{"compound": "amorphous SiO2 with 4.1×10¹⁴ OH/cm²", "system": "reaction [C4H9O3P]H* + MoCl5 → [C4H9O3P]MoCl4* + HCl at a full inhibitor layer of butylphosphonic acid (bound by BuPO3H2 + OH* → PC4H10O3* + H2O; 3.4 per nm²), lateral cell area 1.45 nm², under 10 Pa of gas", "method": "transition-state theory on rev-vdW-DF2//r2SCAN+rVV10", "remark": "not checked against measurements; a chelated product may be lower; one patch of a glass that a learned potential made; the slab has a lower form; with estimated vibrations", "E_a,des of the gaseous product at 400 °C (Arrhenius) [eV]": 0.69, "400 °C desorption rate constant of the gaseous product, as log10(k/s⁻¹)": 11.1}
{"compound": "amorphous Al2O3 with 7.2×10¹⁴ OH/cm²", "system": "reaction [C5H7O2]* + Mo(PhEt)2 → [C5H7O2]Mo(PhEt)* + PhEt (Mo(PhEt)2 = bis(ethylbenzene)molybdenum) at a full inhibitor layer of acetylacetone (enol) (bound by Hacac + OH* → C5H7O2* + H2O; 3.6 per nm²), less one molecule per cell,, lateral cell area 1.11 nm², under 10 Pa of gas", "method": "transition-state theory on optB88-vdW//r2SCAN+rVV10", "remark": "not checked against measurements; one patch of a glass that a learned potential made; the slab has a lower form; with estimated vibrations", "E_a,des of the gaseous product at 250 °C (Arrhenius) [eV]": 0.77, "250 °C desorption rate constant of the gaseous product, as log10(k/s⁻¹)": 9.4}
{"compound": "a-Si3N4 with 4.3 NH2/nm² and 4.3 NH/nm²", "system": "reaction N-H* + TiI4 → N-TiI3* + HI, lateral cell area 1.16 nm², under 10 Pa of gas", "method": "transition-state theory on r2SCAN+rVV10", "remark": "not checked against measurements; its edge-sharing tetrahedra may be unusually reactive; one patch of a glass that a learned potential made; other bonds change too; the adsorbed by-product has given its proton to another atom; the slab has a lower form", "E_a,des of the gaseous product at 250 °C (Arrhenius) [eV]": 0.85, "lg(A/s⁻¹), desorption of the gaseous product, T = 250 °C": 15.8, "250 °C desorption rate constant of the gaseous product, as log10(k/s⁻¹)": 7.6}
{"compound": "amorphous HfO2 with 6.7×10¹⁴ OH/cm²", "system": "reaction O-H* + HfI4 → O-HfI3* + HI at a full inhibitor layer of acetylacetone (enol) (bound by Hacac + OH* → C5H7O2* + H2O; 3.3 per nm²), lateral cell area 1.19 nm², under 10 Pa of gas", "method": "transition-state theory on r2SCAN+rVV10", "remark": "not checked against measurements; a surface atom is drawn up, over an unknown barrier; one patch of a glass that a learned potential made; with estimated vibrations", "E_a,des of the gaseous product at 250 °C (Arrhenius) [eV]": 0.38, "lg(A/s⁻¹), desorption of the gaseous product, T = 250 °C": 15.5, "250 °C desorption rate constant of the gaseous product, as log10(k/s⁻¹)": 11.8}